Calculated properties

Compound, Space group, System, Functional, Remark, "Equilibrium activation energy of diffusion by C vacancies, from its most stable site (Hf-rich) [eV]", "Equilibrium activation energy of diffusion by C vacancies, from its most stable site (C-rich) [eV]"
hafnium carbide, Fm-3m, "nickel impurity atoms dissolved, Δμi ≤ 0 and vacancy E_f ≥ 0 as the only bounds on the rich limits, no limits from other compounds", RPBE on r²SCAN geometries, the same calculation in r2SCAN missed its lab check, 2.72, 3.84